Task: estimate the HSE06 result for orthorhombic Rh-Pd-Ag compound RhPdAg$_4$ in Pmmm.
Answer: electronic density of states near the Fermi level (within about 0.2 eV) 0.291 states/eV per atom, spin polarization ratio near the Fermi energy -30.83 % and largest atomic spin magnetic moment 0.990 μB

Task: estimate the LDA result for cubic titanium zinc nitride Ti$_3$ZnN in Pm$\bar{3}$m.
Answer: electronic density of states near the Fermi level (within about 0.2 eV) 0.676 states/eV per atom

Task: estimate the MS0 result for tetragonal beryllium zinc lead arsenide BeZnPb$_2$As$_4$ in I$\bar{4}$2m.
Answer: electronic density of states near the Fermi level (within about 0.2 eV) 0.053 states/eV per atom

Task: estimate the r2SCAN+rVV10 result for hexagonal manganese germanide Mn$_2$Ge in P6$_3$/mmc ([0001]–[11$\bar{2}$0] shear strain: +3%).
Answer: electronic density of states near the Fermi level (within about 0.2 eV) 0.467 states/eV per atom, spin polarization ratio near the Fermi energy -13.97 %, largest atomic spin magnetic moment 3.419 μB, strain energy E$_s$ 2.240 meV/atom and shear stress 1.758 GPa

Task: estimate the r2SCAN result for CaLaNi2Si4 in Amm2.
Answer: electronic density of states near the Fermi level (within about 0.2 eV) 0.395 states/eV per atom

Task: estimate the r2SCAN+rVV10 result for orthorhombic W$_2$SiGe in Cmmm.
Answer: electronic density of states near the Fermi level (within about 0.2 eV) 0.623 states/eV per atom and mean magnitude of the group velocity on the Fermi surface 6.901 10⁵ m/s

Q: What does PBEsol give for monoclinic Ta-Nb-Mo compound TaNbMo$_2$ in Pm?
A: The electronic density of states near the Fermi level (within about 0.2 eV) is 0.638 states/eV per atom, the mean magnitude of the group velocity on the Fermi surface is 6.226 10⁵ m/s, the polycrystalline shear modulus in the Voigt-Reuss-Hill approximation is 84.79 GPa, the aggregate Young's modulus Y (VRH) is 227.2 GPa, the Drude plasma energy ħω_p averaged over directions is 7.616 eV and the ⟨ρλ⟩ (orientational average) is 7.032 10⁻¹⁶ Ω m².

Task: estimate the HSE06 result for tetragonal Ru-Ir-Cu compound RuIrCu in P4/nmm.
Answer: electronic density of states near the Fermi level (within about 0.2 eV) 0.532 states/eV per atom

Q: What does r2SCAN+SOC give for cubic zirconium telluride Zr$_3$Te in Pm$\bar{3}$m (in the Ti$_3$Te lattice)?
A: The electronic density of states near the Fermi level (within about 0.2 eV) is 0.976 states/eV per atom.

Q: What does HISS give for tetragonal YC2 in I4/mmm?
A: The electronic density of states near the Fermi level (within about 0.2 eV) is 0.215 states/eV per atom and the mean magnitude of the group velocity on the Fermi surface is 10.83 10⁵ m/s.

Task: estimate the HSE06 result for KBaTi2O6 in Fm-3m.
Answer: electronic density of states near the Fermi level (within about 0.2 eV) 0.226 states/eV per atom, spin polarization ratio near the Fermi energy -100 % and largest atomic spin magnetic moment 0.202 μB

Q: What does LDA give for LaCo4Al3 in R-3m (on the lattice of LaPt4Al3)?
A: The electronic density of states near the Fermi level (within about 0.2 eV) is 1.087 states/eV per atom.

Q: What does PBEsol give for AgRhPt2Al4 in P4mm?
A: The electronic density of states near the Fermi level (within about 0.2 eV) is 0.346 states/eV per atom.

Q: What does optB88-vdW give for hexagonal Ti$_2$GeN in P6$_3$/mmc?
A: The electronic density of states near the Fermi level (within about 0.2 eV) is 0.616 states/eV per atom.

Task: estimate the N12 result for W4Nb3Mo in Cm.
Answer: electronic density of states near the Fermi level (within about 0.2 eV) 0.489 states/eV per atom

Task: estimate the r2SCAN+D3(BJ) result for cubic calcium magnesium oxide Ca$_3$MgO in Pm$\bar{3}$m (in the Ba$_3$MgO lattice).
Answer: electronic density of states near the Fermi level (within about 0.2 eV) 0.512 states/eV per atom

Q: What does PBEsol give for orthorhombic Nb-Ta-Co compound NbTaCo in Imma (in the NbTaV lattice)?
A: The electronic density of states near the Fermi level (within about 0.2 eV) is 1.336 states/eV per atom, the spin polarization ratio near the Fermi energy is 1.04 % and the largest atomic spin magnetic moment is 0.281 μB.

Q: What does vdW-DF3-opt1 give for orthorhombic La$_3$As$_2$Te in Immm?
A: The electronic density of states near the Fermi level (within about 0.2 eV) is 0.322 states/eV per atom.

Q: What does mBEEF give for orthorhombic lanthanum copper silicide La$_2$CuSi in Pmm2 (in the La$_2$CuAl lattice)?
A: The electronic density of states near the Fermi level (within about 0.2 eV) is 0.728 states/eV per atom and the mean magnitude of the group velocity on the Fermi surface is 2.392 10⁵ m/s.

Q: What does PBEsol+SOC give for tetragonal terbium copper phosphide TbCuP$_2$ in I$\bar{4}$m2?
A: The electronic density of states near the Fermi level (within about 0.2 eV) is 1.929 states/eV per atom, the largest atomic spin magnetic moment is 5.623 μB and the maximum magnitude of the site-projected orbital moment is 1.637 μB.

Q: What does rVV10 give for orthorhombic PdNO$_2$Br$_6$ in Cmmm (at 1.5 gigapascals)?
A: The electronic density of states near the Fermi level (within about 0.2 eV) is 0.858 states/eV per atom.

Task: estimate the LDA result for Hf2PbC in P63/mmc.
Answer: electronic density of states near the Fermi level (within about 0.2 eV) 0.387 states/eV per atom

Q: What does PBEsol give for tetragonal cobalt vanadium silicide Co$_2$VSi$_3$ in P$\bar{4}$m2?
A: The electronic density of states near the Fermi level (within about 0.2 eV) is 0.471 states/eV per atom, the polycrystalline shear modulus in the Voigt-Reuss-Hill approximation is 85.76 GPa, the aggregate Young's modulus Y (VRH) is 224.8 GPa, the C11 is 296.3 GPa, the C12 is 151.9 GPa and the C13 is 142.7 GPa.

Q: What does r2SCAN give for rhombohedral W-Mo compound WMo$_6$ in R$\bar{3}$m?
A: The electronic density of states near the Fermi level (within about 0.2 eV) is 0.542 states/eV per atom.